Calculated properties

| compound | space group | system | functional | result | experimental value |
|---|---|---|---|---|---|
| chalcopyrite copper gallium selenide | - | (110) slab, 6.0 Å thick film | r2SCAN+D3(BJ) | calculated direct band gap 1.188 eV | bulk CuGaSe2 (chalcopyrite, I-42d): band gap 1.65 eV |
| MgZnO2 | P-4m2 | - | DFT-HSE06 | calculated maximum bandgap in the neighbourhood of the Fermi energy 3.565 eV; calculated HOMO-LUMO energy gap ΔE_HL 3.565 eV | Mg0.5Zn0.5O (alloy): band gap 4.5 eV (film) |